DFT results

monoclinic YSc6InN8 (space group #12) was studied in GW (G0W0@r²SCAN), where its calculated widest gap near the Fermi level equals 1.280 eV and its calculated gap between filled and empty levels equals 1.280 eV. Within r2SCAN, the (001) surface of WPt12 (space group Im-3) (11.1 Å film) is found to have a density of states within about 0.2 eV of the Fermi level of 1.138 states/eV per atom.